Computed values

According to vdW-DF-C09, Ca3SeC3 in Cmmm, #65 has a calculated band gap of 0.35 eV.

According to HSE06, intermetallic AlVW in P3m1, #156 has a calculated band gap of 0.00 eV.

At the DD-RSH-CAM level, the calcium lead oxide Ca3PbO5 in P-43m, #215 shows a calculated band gap of 2.07 eV.

At the DD-r²SCANH level, P4O2S2TeSe in Cm, #8 shows a calculated band gap of 1.32 eV.